{"compound": "BaSr3Sn2 intermetallic", "space_group": "Pmc2_1", "method": "r2SCAN+SOC", "remark": "The undoped crystal's own electrons and holes change the coefficient by 10 μV/K or more up to 10¹⁹ per cm³ at 600 K and up to 10²⁰ at 900 K, and the second set's often at heavier doping and lower temperature too. Those values, of which some even have their sign reversed, hang on the gap, and on giving electrons and holes the same relaxation time. r2SCAN usually makes a gap too narrow. HSE06 gives these bands a gap of 0.55 eV", "intrinsic c-axis conductivity per unit relaxation time (σc/τ) at T = 300 K [×10¹⁸ per Ω m s]": 0.00022, "intrinsic c-axis conductivity per unit relaxation time (σc/τ) at T = 600 K [×10¹⁸ per Ω m s]": 0.042, "intrinsic c-axis conductivity per unit relaxation time (σc/τ) at T = 900 K [×10¹⁸ per Ω m s]": 0.32}
{"compound": "MoS2 (molybdenum sulfide)", "space_group": "P-6m2", "method": "r2SCAN+SOC", "σ/τ (undoped, 900 K) [×10¹⁸ per Ω m s]": 0.0033}
{"compound": "TlPbI3 (thallium lead iodide)", "space_group": "Cmcm", "method": "r2SCAN+SOC", "undoped conductivity σ along lattice vector a divided by scattering time τ at 900 K [×10¹⁸ per Ω m s]": 0.00024, "undoped electrical conductivity over relaxation time along the b axis at 900 K [×10¹⁸ per Ω m s]": 0.00011, "intrinsic c-axis conductivity per unit relaxation time (σc/τ) at T = 900 K [×10¹⁸ per Ω m s]": 0.00016}
{"compound": "La4N2Se2S", "space_group": "C2/m", "method": "r2SCAN+SOC", "remark": "The undoped crystal's own electrons and holes change the coefficient by 10 μV/K or more up to 10¹⁸ per cm³ at 900 K, and the second set's often at heavier doping and lower temperature too. Those values hang on the gap, and on giving electrons and holes the same relaxation time. r2SCAN usually makes a gap too narrow. HSE06 gives these bands a gap of 1.62 eV", "σ/τ (undoped, 600 K) [×10¹⁸ per Ω m s]": 7.9e-05, "σ/τ (undoped, 900 K) [×10¹⁸ per Ω m s]": 0.0058}
{"compound": "NiSiTe", "space_group": "Pca21", "method": "r2SCAN+SOC", "remark": "The undoped crystal's own electrons and holes change the coefficient by 10 μV/K or more up to 10²¹ per cm³ at 300 K, up to 10²¹ at 600 K and up to 10²¹ at 900 K, and the second set's often at heavier doping and lower temperature too. Those values hang on the overlap, and on giving electrons and holes the same relaxation time. r2SCAN can close a real gap. HSE06 gives these bands no gap", "σ/τ (undoped, 300 K) [×10¹⁸ per Ω m s]": 44, "σ/τ (undoped, 600 K) [×10¹⁸ per Ω m s]": 49, "σ/τ (undoped, 900 K) [×10¹⁸ per Ω m s]": 56}
{"compound": "Ge7Si9", "space_group": "P1", "method": "HSE06+SOC", "conductivity-to-relaxation-time ratio (undoped, most conductive direction, 600 K) [×10¹⁸ per Ω m s]": 0.00058, "conductivity-to-relaxation-time ratio (undoped, most conductive direction, 900 K) [×10¹⁸ per Ω m s]": 0.029, "second-highest principal conductivity over scattering time at 600 K without doping [×10¹⁸ per Ω m s]": 0.00058, "second-highest principal conductivity over scattering time at 900 K without doping [×10¹⁸ per Ω m s]": 0.028, "intrinsic conductivity per relaxation time σ/τ at 600 K along the least conductive axis [×10¹⁸ per Ω m s]": 0.00051, "intrinsic conductivity per relaxation time σ/τ at 900 K along the least conductive axis [×10¹⁸ per Ω m s]": 0.026}
{"compound": "ThCN", "space_group": "C2/m", "method": "r2SCAN+SOC", "σ/τ (undoped, 900 K) [×10¹⁸ per Ω m s]": 0.0014}
{"compound": "TaCl4 (tantalum chloride)", "space_group": "C2/m", "method": "r2SCAN+SOC", "remark": "The undoped crystal's own electrons and holes change the coefficient by 10 μV/K or more up to 10¹⁹ per cm³ at 900 K, and the second set's often at heavier doping and lower temperature too. Those values, of which some even have their sign reversed, hang on the gap, and on giving electrons and holes the same relaxation time. r2SCAN usually makes a gap too narrow. HSE06 gives these bands a gap of 2.09 eV; The holes are so heavy that they may hop rather than move in bands, which the calculation assumes", "conductivity-to-relaxation-time ratio (undoped, most conductive direction, 900 K) [×10¹⁸ per Ω m s]": 0.0034, "second-highest principal conductivity over scattering time at 900 K without doping [×10¹⁸ per Ω m s]": 0.0024, "intrinsic conductivity per relaxation time σ/τ at 900 K along the least conductive axis [×10¹⁸ per Ω m s]": 0.0010}